Calculated properties

1. tetragonal Nb₃H (I-4m2, No. 119): linear response in PBEsol electron-phonon coupling λ 0.63
2. orthorhombic LaPd (Cmcm, No. 63): linear response in PBEsol electron-phonon coupling λ 0.41
3. tetragonal Ba₄Hg₂P (P4/mmm, No. 123): linear response in PBEsol electron-phonon coupling λ 0.60
4. L12 PdPt₃: linear response in PBEsol electron-phonon coupling λ 0.42
5. tetragonal Na₂Ag (I4/mcm, No. 140): linear response in PBEsol electron-phonon coupling λ 0.19
6. rhombohedral Li₃MgSi₂ (R3m, No. 160): linear response in PBEsol electron-phonon coupling λ 0.27
7. Ti3B4 (Immm): linear response in r2SCAN electron-phonon coupling λ 0.22
8. hexagonal LaPdSi (P-6m2, No. 187): linear response in PBEsol electron-phonon coupling λ 0.96
9. trigonal Lu₂S (P-3m1, No. 164): linear response in PBEsol electron-phonon coupling λ 0.35
10. orthorhombic Li₂Al (Cmcm, No. 63): linear response in PBEsol electron-phonon coupling λ 0.33
11. La2Ru4BP3 (P4mm): linear response in r2SCAN electron-phonon coupling λ 0.51
12. cubic LiTiRuGe (F-43m, No. 216): linear response in PBEsol electron-phonon coupling λ 0.95
13. rhombohedral TiTa₆W (R3m, No. 160): linear response in PBEsol electron-phonon coupling λ 0.89
14. RhPdBe2 (Fm-3m): linear response in PBEsol electron-phonon coupling λ 0.14
15. Ac3Ir (C2/m): linear response in PBEsol electron-phonon coupling λ 0.61
16. trigonal Lu₃ScPb₂Te₂ (P3m1, No. 156): linear response in PBEsol electron-phonon coupling λ 0.17
17. CuSiP2 (I-42d): linear response in r2SCAN electron-phonon coupling λ 0.65
18. ThSbTe (P4/nmm): linear response in PBEsol electron-phonon coupling λ 0.28
19. Ti2TaIn (P4/mmm): linear response in PBEsol electron-phonon coupling λ 0.55
20. AgAu2 (I4/mmm): linear response in PBEsol electron-phonon coupling λ 0.16
21. Sc2Tc3Ru (P63/mmc): linear response in PBEsol electron-phonon coupling λ 0.93
22. Hf3Zr3RhIn2 (P-62m): linear response in r2SCAN electron-phonon coupling λ 0.92
23. hexagonal RhH₂ (P6₃mc, No. 186): linear response in PBEsol electron-phonon coupling λ 0.36
24. TiMo2 (I4/mmm): linear response in PBEsol electron-phonon coupling λ 0.33
25. tetragonal TiIn (P4/mmm, No. 123): linear response in PBEsol electron-phonon coupling λ 0.25
26. MgAl2B6 (P6/mmm): linear response in r2SCAN electron-phonon coupling λ 0.25
27. tetragonal LuRu₂Si₂ (I4/mmm, No. 139): linear response in PBEsol electron-phonon coupling λ 0.31
28. beta-tin-type InSb: linear response in PBEsol electron-phonon coupling λ 1.03
29. tetragonal LaRhP (I4₁md, No. 109): linear response in PBEsol electron-phonon coupling λ 0.63; vs lab value: electron–phonon coupling constant 0.52
30. orthorhombic Hf₃Nb₃H (Pmm2, No. 25): linear response in PBEsol electron-phonon coupling λ 1.24
31. cubic LaDyAl₄ (F-43m, No. 216): linear response in PBEsol electron-phonon coupling λ 0.96
32. orthorhombic LiCaAl (Imma, No. 74): linear response in PBEsol electron-phonon coupling λ 0.33